When Li2TlICl2 in I-42m is calculated with AM05, the me* is 0.56 m_e.
When AuI3 in P21/c is calculated with rev-vdW-DF2, the formation enthalpy is -0.34 eV atom⁻¹.
We ran r2SCAN meta-GGA on CaRhSe3 in Cmcm and found that its D_calc is 6.009 g cm⁻³, its mean NN distance is 2.606 Å, its lattice parameter a is 3.777 Å, its cell length b is 11.67 Å, its c-axis lattice parameter is 9.528 Å and its average of the 2 shortest interatomic distances from the Se site is 2.511 Å.
When tetragonal BaTiO3 is calculated with HSE06 hybrid DFT, the calculated lowest direct band-gap energy E_dir is 3.543 eV. As measured, it has a smallest direct gap of 3.05 eV (298 K, optical absorption).